We ran a dielectric-dependent hybrid + SOC on a β-(In0.125Ga0.875)2O3/β-Ga2O3 heterostructure (substrate: β-(In0.125Ga0.875)2O3(010)) (remark: this method failed a lab check: barrier for holes) and found that its ΔE_v (β-(In0.125Ga0.875)2O3 relative to β-Ga2O3) is -0.0713 eV.
We ran HSE06 + SOC on an AlGaN (Al content 12.5%)/In0.125Al0.3125Ga0.5625N heterostructure (substrate: GaN(0001)) (remark: this method failed a lab check: barrier for holes) and found that its ΔE_v (Al0.125Ga0.875N relative to In0.125Al0.3125Ga0.5625N) is -0.0844 eV.
When a β-Al0.75In0.25GaO3/β-Al1.5In0.25Ga0.25O3 heterostructure (substrate: β-Ga2O3(001)) is calculated with a dielectric-dependent hybrid + SOC (remark: this method failed a lab check: barrier for holes), the ΔE_v (β-Al0.75In0.25GaO3 relative to β-Al1.5In0.25Ga0.25O3) is 0.289 eV.
When an InAlN (In content 12.5%)/AlGaN (Al content 75%) heterostructure (substrate: AlN(0001)) is calculated with HSE06 + SOC (remark: this method failed a lab check: barrier for holes), the ΔE_v (In0.125Al0.875N relative to Al0.75Ga0.25N) is 0.213 eV.
We ran HSE06 + SOC on an aluminum antimonide/Hg0.1875Zn0.8125Se0.25Te0.75 heterostructure (substrate: AlSb(110)) and found that its ΔE_v (AlSb relative to Hg0.1875Zn0.8125Se0.25Te0.75) is 0.312 eV, its calculated band gap of AlSb is 1.54 eV and its calculated band gap of Hg0.1875Zn0.8125Se0.25Te0.75 is 1.15 eV.
When a germanium/In0.3125Al0.6875As0.9375P0.0625 heterostructure (substrate: GaAs(110)) is calculated with HSE06 + SOC, the ΔE_v (Ge relative to In0.3125Al0.6875As0.9375P0.0625) is 0.862 eV, the calculated band gap of Ge is 0.711 eV and the calculated band gap of In0.3125Al0.6875As0.9375P0.0625 is 1.60 eV.
When Hg0.125Zn0.875Te/GaSb on GaSb(110) is calculated with HSE06 + SOC, the ΔE_v (Hg0.125Zn0.875Te relative to GaSb) is -0.617 eV, the calculated band gap of Hg0.125Zn0.875Te is 1.60 eV and the calculated band gap of GaSb is 0.593 eV.
When a La0.5Bi0.5Al0.75Sc0.25O3/LaAl0.75Sc0.25O3 heterostructure (substrate: La0.5Bi0.5Al0.75Sc0.25O3(001)) is calculated with a dielectric-dependent hybrid + SOC, the ΔE_v (La0.5Bi0.5Al0.75Sc0.25O3 relative to LaAl0.75Sc0.25O3) is 0.392 eV, the calculated band gap of La0.5Bi0.5Al0.75Sc0.25O3 is 3.94 eV and the calculated band gap of LaAl0.75Sc0.25O3 is 5.89 eV.
We ran HSE06 + SOC on a MgZnO (Mg content 25%)/zinc oxide heterostructure (substrate: Mg0.25Zn0.75O(0001)) (remark: this method failed a lab check: barrier for holes) and found that its ΔE_v (Mg0.25Zn0.75O relative to ZnO) is -0.203 eV.
When a Ba0.5Pb0.5TiO3/SrSn0.25Ti0.75O3 heterostructure (substrate: GdScO3(001)) is calculated with a dielectric-dependent hybrid + SOC, the ΔE_v (Ba0.5Pb0.5TiO3 relative to SrSn0.25Ti0.75O3) is 0.945 eV, the calculated band gap of Ba0.5Pb0.5TiO3 is 2.55 eV and the calculated band gap of SrSn0.25Ti0.75O3 is 3.75 eV.
When an In0.375Al0.4375Ga0.1875As0.3125Sb0.6875/Al0.625Ga0.375As0.375Sb0.625 heterostructure (substrate: Al0.625Ga0.375Sb(001)) is calculated with HSE06 + SOC, the ΔE_v (In0.375Al0.4375Ga0.1875As0.3125Sb0.6875 relative to Al0.625Ga0.375As0.375Sb0.625) is 0.0228 eV and the calculated band gap of Al0.625Ga0.375As0.375Sb0.625 is 1.11 eV.
We ran a dielectric-dependent hybrid + SOC on a lanthanum scandate/PbZr0.75Sn0.25O3 heterostructure (substrate: PrScO3(001)) and found that its ΔE_v (LaScO3 relative to PbZr0.75Sn0.25O3) is -0.550 eV, its calculated band gap of LaScO3 is 6.18 eV and its calculated band gap of PbZr0.75Sn0.25O3 is 3.03 eV.
We ran a dielectric-dependent hybrid + SOC on a β-Al0.25In0.5Ga1.25O3/β-(Al0.625Ga0.375)2O3 heterostructure (substrate: β-Ga2O3(010)) (remark: this method failed a lab check: barrier for holes) and found that its ΔE_v (β-Al0.25In0.5Ga1.25O3 relative to β-(Al0.625Ga0.375)2O3) is 0.212 eV.
We ran HSE06 + SOC on a GaPSb (Sb content 6.25%)/ZnMgS (Zn content 87.5%) heterostructure (substrate: GaP0.9375Sb0.0625(110)) and found that its ΔE_v (GaP0.9375Sb0.0625 relative to Zn0.875Mg0.125S) is 1.39 eV, its calculated band gap of GaP0.9375Sb0.0625 is 1.97 eV and its calculated band gap of Zn0.875Mg0.125S is 3.31 eV.
We ran HSE06 + SOC on a gallium antimonide/Cd0.625Mg0.375S0.125Se0.875 heterostructure (substrate: InAs(110)) and found that its ΔE_v (GaSb relative to Cd0.625Mg0.375S0.125Se0.875) is 1.84 eV, its calculated band gap of GaSb is 0.619 eV and its calculated band gap of Cd0.625Mg0.375S0.125Se0.875 is 2.05 eV.
When Al0.375Ga0.625N/In0.125Al0.875N on In0.125Al0.875N(0001) is calculated with HSE06 + SOC (remark: this method failed a lab check: barrier for holes), the ΔE_v (Al0.375Ga0.625N relative to In0.125Al0.875N) is 0.195 eV.
When a silver niobate/sodium niobate heterostructure (substrate: KSbO3(001)) is calculated with a dielectric-dependent hybrid + SOC, the ΔE_v (AgNbO3 relative to NaNbO3) is 0.686 eV, the calculated band gap of AgNbO3 is 2.27 eV and the calculated band gap of NaNbO3 is 3.24 eV.
When a Ca0.5Pb0.5Zr0.5Hf0.5O3/strontium hafnate heterostructure (substrate: Ca0.5Pb0.5Zr0.5Hf0.5O3(001)) is calculated with a dielectric-dependent hybrid + SOC, the ΔE_v (Ca0.5Pb0.5Zr0.5Hf0.5O3 relative to SrHfO3) is 1.47 eV, the calculated band gap of Ca0.5Pb0.5Zr0.5Hf0.5O3 is 4.48 eV and the calculated band gap of SrHfO3 is 6.41 eV.
When a β-(Al0.125Ga0.875)2O3/β-(Al0.75In0.25)2O3 heterostructure (substrate: β-Ga2O3(001)) is calculated with a dielectric-dependent hybrid + SOC (remark: this method failed a lab check: barrier for holes), the ΔE_v (β-(Al0.125Ga0.875)2O3 relative to β-(Al0.75In0.25)2O3) is 0.291 eV.
We ran a dielectric-dependent hybrid + SOC on a KTa0.5Nb0.5O3/K0.5Na0.5NbO3 heterostructure (substrate: GdScO3(001)) and found that its ΔE_v (KTa0.5Nb0.5O3 relative to K0.5Na0.5NbO3) is -0.114 eV, its calculated band gap of KTa0.5Nb0.5O3 is 3.33 eV and its calculated band gap of K0.5Na0.5NbO3 is 3.02 eV.
When Ba0.5Pb0.5TiO3/Sr0.5Pb0.5Zr0.25Sn0.75O3 on Sr0.5Pb0.5Zr0.25Sn0.75O3(001) is calculated with a dielectric-dependent hybrid + SOC, the ΔE_v (Ba0.5Pb0.5TiO3 relative to Sr0.5Pb0.5Zr0.25Sn0.75O3) is 0.176 eV, the calculated band gap of Ba0.5Pb0.5TiO3 is 2.65 eV and the calculated band gap of Sr0.5Pb0.5Zr0.25Sn0.75O3 is 4.33 eV.
When an AlGaAs (Al content 6.25%)/germanium heterostructure (substrate: AlAs(110)) is calculated with HSE06 + SOC, the ΔE_v (Al0.0625Ga0.9375As relative to Ge) is -0.628 eV, the calculated band gap of Al0.0625Ga0.9375As is 1.34 eV and the calculated band gap of Ge is 0.670 eV.
When a strontium zirconate/Sr0.5Pb0.5HfO3 heterostructure (substrate: SrZrO3(001)) is calculated with a dielectric-dependent hybrid + SOC, the ΔE_v (SrZrO3 relative to Sr0.5Pb0.5HfO3) is -1.20 eV, the calculated band gap of SrZrO3 is 5.93 eV and the calculated band gap of Sr0.5Pb0.5HfO3 is 4.30 eV.
When β-AlGaO3/β-Al0.25Ga1.75O3 on β-Ga2O3(010) is calculated with a dielectric-dependent hybrid + SOC (remark: this method failed a lab check: barrier for holes), the ΔE_v (β-AlGaO3 relative to β-Al0.25Ga1.75O3) is -0.0517 eV.
We ran a dielectric-dependent hybrid + SOC on a β-(Al0.625Ga0.375)2O3/β-AlGaO3 heterostructure (substrate: β-Al1.5Ga0.5O3(−201)) (remark: this method failed a lab check: barrier for holes) and found that its ΔE_v (β-(Al0.625Ga0.375)2O3 relative to β-AlGaO3) is -0.0709 eV.
We ran a dielectric-dependent hybrid + SOC on a calcium hafnate/silver niobate heterostructure (substrate: SrTiO3(001)) and found that its ΔE_v (CaHfO3 relative to AgNbO3) is -1.24 eV, its calculated band gap of CaHfO3 is 6.71 eV and its calculated band gap of AgNbO3 is 2.18 eV.
We ran a dielectric-dependent hybrid + SOC on a SrHf0.5Ge0.5O3/KNb0.75Sb0.25O3 heterostructure (substrate: CaSn0.75Ti0.25O3(001)) and found that its ΔE_v (SrHf0.5Ge0.5O3 relative to KNb0.75Sb0.25O3) is 0.0292 eV, its calculated band gap of SrHf0.5Ge0.5O3 is 7.16 eV and its calculated band gap of KNb0.75Sb0.25O3 is 3.33 eV.
We ran a dielectric-dependent hybrid + SOC on an AgTa0.25Sb0.75O3/lead titanate heterostructure (substrate: PbTiO3(001)) and found that its ΔE_v (AgTa0.25Sb0.75O3 relative to PbTiO3) is -0.637 eV, its calculated band gap of AgTa0.25Sb0.75O3 is 2.15 eV and its calculated band gap of PbTiO3 is 2.47 eV.
When a lead hafnate/BaSn0.5Ge0.5O3 heterostructure (substrate: PbHf0.25Sn0.75O3(001)) is calculated with a dielectric-dependent hybrid + SOC, the ΔE_v (PbHfO3 relative to BaSn0.5Ge0.5O3) is 0.863 eV, the calculated band gap of PbHfO3 is 3.57 eV and the calculated band gap of BaSn0.5Ge0.5O3 is 1.74 eV.
We ran a dielectric-dependent hybrid + SOC on LaScO3/BaHf0.75Sn0.25O3 on LaScO3(001) and found that its ΔE_v (LaScO3 relative to BaHf0.75Sn0.25O3) is 0.514 eV, its calculated band gap of LaScO3 is 6.17 eV and its calculated band gap of BaHf0.75Sn0.25O3 is 6.33 eV.
When CaHfO3/Ba0.5Ca0.5Sn0.75Ti0.25O3 on Ba0.5Ca0.5Sn0.75Ti0.25O3(001) is calculated with a dielectric-dependent hybrid + SOC, the ΔE_v (CaHfO3 relative to Ba0.5Ca0.5Sn0.75Ti0.25O3) is 0.141 eV, the calculated band gap of CaHfO3 is 6.67 eV and the calculated band gap of Ba0.5Ca0.5Sn0.75Ti0.25O3 is 4.98 eV.
We ran a dielectric-dependent hybrid + SOC on a LaAl0.25Sc0.75O3/BaHf0.5Ti0.5O3 heterostructure (substrate: BaHf0.5Ti0.5O3(001)) and found that its ΔE_v (LaAl0.25Sc0.75O3 relative to BaHf0.5Ti0.5O3) is 0.0386 eV, its calculated band gap of LaAl0.25Sc0.75O3 is 6.19 eV and its calculated band gap of BaHf0.5Ti0.5O3 is 4.22 eV.